Computed values

formula, symmetry, system, functional, remark, result
Pt5 W1, "R32, #155", "neutral platinum monovacancy (V_Pt) (next to 10 Pt and 2 W), W-rich limit, 24-atom supercell", LAK, doubtful: it includes the strain energy of another functional's geometry, formation energy 0.19 eV
Nb2 Sn1, "I4/mmm, #139", -, DFT (r2SCAN), -, density of states within about 0.2 eV of the Fermi level 0.438 states/eV per atom; mean Fermi velocity 4.712 10⁵ m/s
MoCo5Pt6, Immm, -, DFT (r2SCAN), doubtful, density of states within about 0.4 eV of the Fermi level 0.720 states/eV per atom; spin polarisation near the Fermi level -41.33 %; largest spin moment on one atom 2.108 μB
D019 WIr3, "P63/mmc, #194", "(0001) slab, 4.4 Å thick film", BLYP, -, surface energy 1.81 J/m2
VCo3, Pm-3m, "Ni substituting for V, 1 in 8", r2SCAN+rVV10, doubtful, substitution energy -0.57 eV
Ti3Sb, Pm-3m, -, DFT (LDA), -, density of states within about 0.2 eV of the Fermi level 1.556 states/eV per atom; mean Fermi velocity 2.265 10⁵ m/s
TaV4Pd, Cmmm, -, DFT (r2SCAN), -, formation energy -0.08 eV/atom
Ge1 Mg1 Ta1, "P4/nmm, #129", "(1 0 0) slab, 11.9 Å thick film", DFT (LDA), doubtful: it includes the strain energy of another functional's geometry, surface energy 1.85 J/m2